Simulation summary

tetragonal YRh5SnP2 in #123 was studied in hybrid DFT (HSE06), where its computed band gap equals 0.00 eV.

orthorhombic RaBrCl in #62 was studied in hybrid DFT (HSE06), where its computed band gap equals 5.79 eV.